Task: estimate the HSE06-D3(BJ) on r2SCAN+rVV10 geometries result for monolayer GaSe-type InS on a polar monolayer of α-In2Se3-type In2S3 (1×1 on 1×1 cells, the polar layer strained to fit, the polar layer's dipole away from GaSe-type InS, which lies on its sixfold side) (remark: not checked against measurements).
Answer: electrostatic potential step (vacuum above minus below) -1.666 V